1. amorphous InGaZnO4 with 6.9 OH per nm², reaction O-AlCl2* + H2O → O-AlCl(OH)* + HCl (co-reactant's ligand exchange; following O-H* + AlCl3 → O-AlCl2* + HCl; the grafted Al is bonded to one O and one OH of the surface), 1.16 nm² cell: r2SCAN+rVV10 (remark: one patch of a glass that a learned potential made) Bader net atomic charge on the reacting Al atom, transition state 2.55 e, Bader net atomic charge on the reacting Cl atom, transition state -0.73 e, Bader net atomic charge on the reacting O atom, transition state -1.32 e, Bader net atomic charge on the reacting H atom, transition state 0.60 e
2. non-crystalline HfO2 layer over a non-crystalline InGa3Zn2O8 underlayer, Ga atom (bonded to 3 O at 1.82 to 1.84 Å and 1 N at 1.86 Å; bonded to the added N; 6.8 Å into the amorphous InGa3Zn2O8 from the interface) at an O vacancy with added N (charge -1; 6.2 Å into the amorphous InGa3Zn2O8 from the interface) in a stack: PBEsol ΔSCF on HSE06 geometries (remark: atoms' shifts narrowly missed their lab check; one small model of the interface; includes a wider rearrangement of the stack) Ga 2p binding energy shift relative to the average inside the defect-free amorphous InGa3Zn2O8 -0.73 eV, Ga 2p ΔBE (initial-state part, ref. mean BE inside a-InGa3Zn2O8 without the defect) -0.52 eV, core-hole relaxation contribution to the Ga 2p chemical shift vs. the defect-free a-InGa3Zn2O8 interior average -0.21 eV
3. atomic S adsorbed on α-cristobalite SiO2(101) with 4.9 single silanols per nm², coverage 0.61 per nm², reacted: SOH (with OH from the surface, on Si): RPBE-D3//r2SCAN+rVV10 (remark: the same calculation in r2SCAN+rVV10 missed its lab check; other products may be lower) E_ads for reactive adsorption from the gas phase (negative if exothermic) -1.45 eV
4. diamond(100)(2×1) + 11.9 F/nm², adsorbed on the bare symmetric-dimer surface, removal of one surface atom as CF(g), lateral cell area of 1.01 nm²: r2SCAN+rVV10 (remark: not checked against measurements; an upper bound; r2SCAN+rVV10's magnetism here may be an artefact) lowest-energy removal cost among the sites examined, any ligands taken off the surface 8.48 eV
5. amorphous oxide of In and Zn in the atomic ratio 1:3, Zn atom (bonded to 5 O; 3.42 Å from the defect) at an O vacancy holding two H (charge 0; as two H on metals; the missing O was bonded to 1 In and 3 Zn; nearest metals Zn at 1.9 Å, Zn at 2.1 Å, Zn at 2.2 Å, In at 2.3 Å and Zn at 3.0 Å): LAK on r2SCAN geometries (remark: such values missed their lab check; a learned potential made the glass) ⁶⁷Zn quadrupolar coupling constant C_Q 20.8 MHz
6. dissociation of adsorbed CH2CC into adsorbed CHCC and H on Mo(110): harmonic transition-state theory on optB88-vdW//rev-vdW-DF2 (remark: the same calculation in rev-vdW-DF2 missed its lab check on barriers) log10 k_fwd (s⁻¹) at 200 °C 6.9, log10 k_fwd (s⁻¹) at 300 °C 8.0, log10 k_fwd (s⁻¹) at 400 °C 8.7, log10 of the site-normalized backward rate constant in s⁻¹ at unit coverages, 300 °C 4.3
7. gas-phase reaction RuF4 → RuF3 + F: optB88-vdW//PBE0-D3(BJ) (remark: not checked against measurements) ΔH_rxn at 298 K 395.3 kJ mol⁻¹
8. CoAl in Pm-3m, neutral Al vacancy, removed Al referred to the pure element: RPBE on rescaled r2SCAN geometries (remark: not checked against measurements; run without spin, though r2SCAN would give the crystal moments) E_form 2.8 eV